Calculated properties

PBEsol at r²SCAN's lattice run on 4H-silicon carbide, fluorine-oxygen pair (F_C–O_i), 4H, q = +1, Cs symmetry finished: average distance between the defect O atom and 2 neighboring Si atoms = 1.646 angstrom, average distance between the defect F atom and 2 neighboring Si atoms = 1.759 angstrom
DFT-r2SCAN run on diamond cubic Si (Fd-3m), S on Si's site next to interstitial O, charge 0, Cs symmetry finished: mean O–Si distance over 2 neighbors of the defect O atom in a 64-site cell with one k-point = 1.671 angstrom, mean S–Si distance over 2 neighbors of the defect S atom in a 64-site cell with one k-point = 2.214 angstrom, total magnetic moment (spin contribution) = 0 Bohr magnetons
RPBE at r²SCAN's lattice run on beta-silicon nitride (P63/m), oxygen-oxygen pair (O_N–O_i), q = 0, point group Cs finished: mean O–Si distance over 2 neighbors of the defect O with the longer nearest-Si distance = 1.656 angstrom, defect bond length d_O-Si (shortest) = 1.637 angstrom